DFT results

Q: What does vdW-DF2 give for AlMe2(OiPr) adsorbed on bare RuAl(110) (1.00 intact molecules per nm²) (remark: at best metastable, as a reacted form is lower in r2SCAN+rVV10)?
A: The closest bonding distance of adsorbate Al to surface Ru is 2.60 Å.

Q: What does rev-vdW-DF2 give for the AlH3/Ru(0001) adsorption system?
A: The shortest interfacial Al–Ru bond, adsorbate Al to surface Ru is 2.55 Å, the shortest interfacial H–Ru bond, adsorbate H to surface Ru is 1.69 Å and the d_max(Al-H) within the adsorbate is 1.92 Å.